Simulation summary

## reaction Al(hfac)(CH3)* → Al(hfac)* + CH3* on Al/Cu-terminated η2-CuAl(001) (axes b < c < a), hfac: hexafluoroacetylacetonate
rev-vdW-DF2 results
remark: this method missed its lab check
activation barrier from the adsorbed reactant: 1.26 eV

## atomic H adsorbed on Al-terminated γ-TiAl(110) precovered with 6.6 H per nm², 1.37 nm² cell
optB88-vdW//rev-vdW-DF2 results
remark: the same calculation in rev-vdW-DF2 missed its lab check on clean surfaces; the layer has a lower arrangement that the search missed
formation energy (against H2(g)): -0.30 eV
change in adsorption energy from the clean surface (positive if weaker): 0.24 eV

## (0001)-oriented GaN whose top Ga sites are 75% OH-covered and otherwise H2O-covered, etch step *Ga + *OH + HCl(g) + H2O(g) → *Ga-Cl + H2O(g) + H2O(g) (HCl turning OH into H2O, with H2O as the proton's relay), 1.05 nm² cell
r²SCAN+rVV10 results
remark: the polar slab has an unscreened field; the surface is metastable, as it has a lower form
zero-point correction to the co-adsorption energy of both molecules before reaction: 0.17 eV
zero-point correction to the reaction energy (from the separated reactants to the separated products): 0.06 eV

## silicon adatom on tantalum (100)
r²SCAN+rVV10 results
distance to the nearest Ta atom (at the easiest hop's saddle): 2.46 Å
height above the clean surface's outermost atom (at the easiest hop's saddle): 1.47 Å
Bader charge (at the easiest hop's saddle): -0.67 e
magnitude of its Hirshfeld spin moment (at the easiest hop's saddle): 0.00 μB

## amorphous In-Ga-Zn-O (In:Ga:Zn = 1:3:2), O atom (bonded to 1 In and 2 Zn; 2.51 Å from the defect) at an O vacancy holding one H (charge -1; as H on metal; the missing O was bonded to 2 In, 1 Ga and 1 Zn; nearest metals Ga at 2.1 Å, In at 2.2 Å, Zn at 2.2 Å, In at 2.4 Å and Zn at 3.2 Å)
HSE06 on r²SCAN geometries results
remark: such values missed their lab check; a learned potential made the glass; it may ionize in a larger cell; metals trap two of the electrons, and in HSE06 such forms are almost never as stable as charge +1
quadrupole coupling C_Q of ¹⁷O: 4.36 MHz

## monoclinic O2Zr [P2_1/c], Ca–Cl complex (Ca(Zr)–Cl(O)), charge -2, spin 1/2, on the O site with 3 Zr at a mean 2.09 Å, about C1 symmetry, nucleus: O with 4 Zr at 2.12 to 2.37 Å, 2.13 Å from the atom with the most spin
HSE06 results
principal ¹⁷O hyperfine value (smallest in size): 6.71 MHz
principal ¹⁷O hyperfine value (middle in size): -9.81 MHz
principal ¹⁷O hyperfine value (largest in size): 9.86 MHz
core-polarization part of the isotropic ¹⁷O hyperfine coupling: 2.27 MHz

## α-Al2O3, C–Ca complex (C(Al)–Ca(Al)), charge -2, atom: O with 1 C at 1.32 Å, 2 Al at 1.94 to 2.11 Å and 1 Ca at 2.14 Å, 1.3 Å from the defect
r2SCAN results
Bader charge of O (ground state): -1.44 e
change in the Bader charge of O (from the perfect crystal): 0.23 e

## rutile (O2Ti), Mo replacing Ti (Mo(Ti)), charge 0, spin 1, about C2h symmetry, nucleus: O with 2 Ti at 1.89 to 1.95 Å and 1 Mo at 2.05 Å, 2.05 Å from the atom with the most spin, mean of 2 alike
DD-PBE0 on HSE06 geometries results
isotropic ¹⁷O hyperfine coupling a: 1.96 MHz
axial ¹⁷O hyperfine coupling b (A∥ = a + 2b): 2.16 MHz
net spin on the atom (in its Voronoi cell): 0.067 electrons

## the reaction tmm* → CH2C(CH)CH2* + H* on Al-terminated Ni2Al3(10-11), tmm: trimethylenemethane
optB88-vdW//rev-vdW-DF2 results
remark: not checked against measurements
reaction energy (each species adsorbed separately): 0.28 eV

## AlI3 adsorbed on Al-terminated θ-CuAl2(001) precovered with 1.1 iPr-amd per nm², 1.83 nm² cell, iPr-amd: N,N'-diisopropylacetamidinate
r²SCAN+rVV10//rev-vdW-DF2 results
remark: the same calculation in rev-vdW-DF2 missed its lab check on clean surfaces; the surface itself rearranges
adsorption energy (negative if bound): -2.32 eV

## oxygen vacancy (V_O) in the vicinity of the Al2O3/GaN(0001) interface, 2.9 Å into the amorphous Al2O3 from interface 2, the N face, (000-1), of GaN against Al2O3, total charge +1, reaction: H in the O vacancy → the vacancy + H on a nearby anion
HISS results
remark: one path at one site in one model; not checked against measurements
forward barrier: 2.64 eV

## formation of MoH(CH2CHCHCH2)2(SiH3) from Mo(CH2CHCHCH2)2 and SiH4 by gas-phase oxidative addition
r²SCAN-D4//ωB97X-D3(BJ) results
remark: the same calculation in ωB97M-V missed its lab check on transition metals' reaction enthalpies; the bond is only partly broken in the product
reaction enthalpy at 298 K: -146.6 kJ/mol

## monoclinic HfO2, In–N complex (In(Hf)–N(O)), charge +3, spin 1/2, on the O site with 3 Hf at a mean 2.08 Å, about C1 symmetry, nucleus: O with 1 N at 1.37 Å and 3 Hf at 2.24 to 2.38 Å, 1.37 Å from the atom with the most spin
r²SCAN on HSE06 geometries results
quadrupole coupling eQVzz/h of ¹⁷O: -12.2 MHz
net spin on the atom (in its Voronoi cell): 0.112 electrons

## V at the Σ19 (116)[1-10] symmetric tilt grain boundary in bcc Mo, substituting for Mo 3.8 Å from the boundary plane, one solute atom per 0.61 nm²
r2SCAN results
remark: this method missed its lab check
segregation energy from a substitutional site in bulk Mo (negative if bound): 0.03 eV

## ZrO2:(La,Ta) in the polar Pca2₁ phase, on 6.25% and 6.25% of cation sites respectively, (001) film at +2% biaxial strain, one quasi-random Zr28La2Ta2O64 cell, uniform polarization reversal through the tetragonal structure
HSE06 on r²SCAN+rVV10 geometries results
remark: not checked against measurements; probably an upper bound; the tetragonal structure is distorted
switching barrier: 0.4 meV per formula unit

## SiO2 (nitrided) on SiC (4H polytype, polar planes), Si atom (bonded to 3 O at 1.64 to 1.65 Å and 1 Si at 2.48 Å; 1.4 Å from the defect's centre; 5.4 Å into the amorphous SiO2 from the interface at the C face (000-1) of 4H-SiC) at an O vacancy (charge 0; 4.3 Å into the amorphous SiO2 from the interface at the C face (000-1) of 4H-SiC) in a stack
HSE06 ΔSCF results
remark: atoms' shifts narrowly missed their lab check; one small model of the interface; the frozen core made Si's shifts 12% too large in test molecules; includes this model's interface dipole
core-level Si 2p binding-energy shift (relative to the mean line inside the 4H-SiC without the defect): 2.07 eV

## reaction AlCl3* → AlCl2* + Cl* on Al/Sc-terminated Al3Sc(111) precovered with 2.5 (MeCp) per nm², 2.03 nm² cell
optB88-vdW//rev-vdW-DF2 results
remark: the same calculation in rev-vdW-DF2 missed its lab check on clean surfaces' barriers; the saddle has no imaginary mode on a rigid slab; the surface itself rearranges; the layer rearranges into a higher form than its reference, and a lower one may exist; may include a further rebuilding of the surface
energy of the transition state relative to the gas-phase reactant: -1.41 eV

## rhombohedral MoS2, Sr replacing Mo (Sr(Mo))
r²SCAN+rVV10 results
distance from the Sr atom to its nearest neighbour, S (charge -1): 2.68 Å
displacement of the Sr atom from the lattice site (charge -1): 0.06 Å
distance from the Sr atom to its nearest neighbour, S (charge -2): 2.67 Å
displacement of the Sr atom from the lattice site (charge -2): 0.03 Å

## Si(001)(2×1)-H, band of the rock of SiH2 bonded to two Si (one mode per cell) at the reacting site before the step H* + H* → H2(g) (with both atoms from the first of two neighbouring top atoms that aren't dimerised (SiH-H and SiH-H); each site atom also has an outer H), 2.4 nm² cell
PBEsol results
remark: not checked against measurements; less sure, as it couples to atoms that were held
infrared intensity (per cell, field normal to the surface): 0.0 km/mol

## 2H-AlN, Sc–vacancy complex (Sc(Al)–V(N)), charge -2, spin 1/2, about C1 symmetry, nucleus: Al with 4 N at 1.86 to 1.90 Å, 5.27 Å from the atom with the most spin
DD-PBE0 on HSE06 geometries results
quadrupole coupling eQVzz/h of ²⁷Al: -2.76 MHz
net spin on the atom (in its Voronoi cell): 0.010 electrons

## amorphous Zr2Al2O7, reaction Zr-O + NH3 → Zr-NH2 + H-O of one molecule with one Zr-O bond, at one 2.02 Å bond picked as typical, with the attacked Zr bonded to 7 O, and the leaving O to 1 Al and 2 Zr at angles of 106° and 121° to the bond, with the molecule beside it, before it reacts
r²SCAN+rVV10 results
remark: a learned potential made the glass; other bonds change too
Bader charge of the attacked Zr: 2.65 e
Bader charge of the leaving O: -1.40 e
Bader charge of the molecule's N: -1.46 e
Bader charge of the transferred H: 0.50 e

## amorphous In-Ga oxide (In:Ga = 1:2), Ga atom (bonded to 4 O; 1.73 Å from the defect) at an O vacancy (charge +2; the missing O was bonded to 1 In and 2 Ga; nearest metals Ga at 1.7 Å, Ga at 2.0 Å, In at 2.5 Å, Ga at 3.0 Å and Ga at 3.0 Å)
LAK on r²SCAN geometries results
remark: such values missed their lab check; a learned potential made the glass
quadrupole coupling C_Q of ⁷¹Ga: 12.8 MHz

## Ni3Si [Pm-3m], Nb migration by the vacancy mechanism, on Ni's site, paired with a vacancy of Ni
optB86b-vdW on r²SCAN geometries results
remark: the same calculation in r2SCAN missed its lab check; an upper bound
activation energy of diffusion at a fixed vacancy concentration: 0.60 eV

## amorphous In-Ga mixed oxide with a molar In-to-Ga ratio of 1:5, nearest metal to an H on metal at interstitial H (charge -1)
r2SCAN results
remark: such values missed their lab check; a learned potential made the glass; some sites include a lasting rearrangement of the glass; most sites probably have a lower form
size of the quadrupole coupling C_Q of ⁷¹Ga (mean over the 4 sites where it's bonded to 5 O and 1 H): 16.3 MHz

## quartz (O2Si) [P3_221], Ir replacing Si (Ir(Si)), charge -2, spin 1/2, about C1 symmetry, nucleus: Si with 4 O at 1.58 to 1.65 Å, 2.96 Å from the atom with the most spin
PBEsol on HSE06 geometries results
remark: the isotropic part lacks core polarization
isotropic ²⁹Si hyperfine coupling a: -12.7 MHz
axial ²⁹Si hyperfine coupling b (A∥ = a + 2b): -1.57 MHz

## third intermediate in the aqueous cleavage of the Mo-N bond of MoO2(OH)-NHMoO2OH (a cluster model of the oxidised surface of a nitride of Mo) by HO2⁻ (keeping its O-O bond), 3 further explicit waters, etchant at 1 mol/L, a path on which the metal first binds the new group; at this point: with the bond whole and a new group other than water on the metal
ωB97M-V/SMD//B3LYP-D4 results
Mo-N Wiberg bond order (bond to the leaving group): 0.17
intrinsic atomic orbital charge on the central Mo: 1.90 e
intrinsic atomic orbital charge on the leaving N: -0.97 e

## NiCp(NO) adsorbed on Al/Ni-terminated NiAl(110) precovered with 10.7 H per nm², 0.94 nm² cell
optB88-vdW//rev-vdW-DF2 results
remark: the same calculation in rev-vdW-DF2 missed its lab check on clean surfaces; the layer rearranges into a higher form than its reference, and a lower one may exist
adsorption energy (negative if bound): -2.03 eV
change in adsorption energy from the clean surface (positive if weaker): 0.20 eV

## the product complex of the gas-phase ligand exchange AlHF2 + AlH3 → AlH2F + AlH2F, singlet
PW6B95-D3(BJ)//ωB97X-D3(BJ) results
remark: not checked against measurements
enthalpy at 298 K relative to the separated reactants: -185.8 kJ/mol

## CoF2(110) surface, reaction Co* + 2 F* + 2 HCl(g) → Co vacancy + CoCl2(g) + 2 HF(g) at a top Co atom (originally bonded to 5 F), 1.25 nm² cell
r²SCAN+rVV10 results
remark: this method missed its lab check on which materials etch
overall reaction energy per atom removed: 3.44 eV

## I adsorbed on clean Rh(111), coverage 8.0 nm⁻², removal of one surface atom as RhI3(g), 0.75 nm² cell
r²SCAN+rVV10 results
remark: not checked against measurements; an upper bound; r2SCAN+rVV10's magnetism here may be an artefact
removal energy (at the easiest site found, with any ligands taken from the surface): 4.56 eV

## amorphous In-Zn mixed oxide with a molar In-to-Zn ratio of 1:5, In atom (bonded to 5 O; 2.83 Å from the defect) at an O vacancy holding two H (charge 0; as two H on metals; the missing O was bonded to 2 In and 2 Zn; nearest metals Zn at 2.1 Å, Zn at 2.1 Å, In at 2.2 Å, In at 2.8 Å and Zn at 3.2 Å)
HSE06 on r²SCAN geometries results
remark: such values missed their lab check, which had only other elements; a learned potential made the glass
quadrupole coupling C_Q of ¹¹⁵In: 263 MHz

## polar orthorhombic (Pca21) ZrO2 with Ca on 6.25% of the cation sites and compensating vacancies on 3.12% of the O sites, clamped to the polar phase's (001) plane at 0% biaxial strain, in its own lowest orientation, one quasi-random Zr30Ca2O62 cell
r²SCAN+rVV10 results
remark: not checked against measurements; the best-oriented polar phase is strongly distorted
shortest edge of the pseudocubic cell: 5.091 Å
middle edge of the pseudocubic cell: 5.136 Å
longest edge of the pseudocubic cell: 5.221 Å